Computed values

[r²SCAN+U] rubidium potassium manganese fluoride Rb2KMn2F7 in I4/mmm: elastic modulus c11 = 99.0 GPa, elastic modulus c12 = 29.8 GPa, elastic modulus c13 = 30.0 GPa, elastic modulus c33 = 88.6 GPa, elastic modulus c44 = 15.8 GPa, elastic modulus c66 = 23.4 GPa